crystal & space group & method & volume per atom [Å³ per atom] \\
\hline
InSCl & R3m & HSE06+D3 & 28.3 \\